When Sb on C's site in 3C-SiC (F-43m) (charge +1) is calculated with HSE06 (partly with r²SCAN force constants) + T-matrix (remark: not checked against measurements; the defect's scattering is probably a little low; a weak resonance can come from the cell's size), the resonant phonon-scattering frequency is 4.1 THz. When a S atom occupying a N lattice site in β-Si₃N₄ (P6₃/m) (N 2c site on the threefold axis, +1 charge state) is calculated with HSE06 (partly with r²SCAN force constants) + T-matrix (remark: not checked against measurements; the defect's scattering is probably a little low; a weak resonance can come from the cell's size; this method makes the pure crystal's conductivity far too high), the resonant phonon-scattering frequency is 5.2 THz.